DFT results

Compound  Symmetry  Case  Functional  Remark  Result
Mg3CdZn2S6  R3m, no. 160  neutral vacancy on the Mg sublattice (V_Mg) (site 2 of 3), 48-atom cell  DFT-LDA  doubtful: the moment doesn't fit the electron count, so bands are partly filled on this k-mesh  net magnetic moment of the simulation cell (spin only) 1.667 Bohr magnetons; largest atomic spin magnetic moment 0.466 Bohr magnetons
In4GaPSb4  Cm, no. 8  neutral vacancy on the Sb sublattice (V_Sb) (site 4 of 4), 30-atom cell  r2SCAN meta-GGA  -  average nearest-neighbor outward relaxation at the defect site -0.252 angstrom; max. displacement of host atoms 1.241 angstrom